{"compound": "trigonal CRuTiV", "space_group": "#164", "system": "chlorine replacing carbon (Cl(C)) (next to 6 Ti), substitution level 1/8", "method": "GGA-PBEsol", "lattice constant a [angstrom]": 2.913, "lattice parameter c [angstrom]": 13.01, "⟨d⟩ from the doped site to its 6 NNs [angstrom]": 2.238, "lattice volume change on a per-atom basis [%]": 2.323}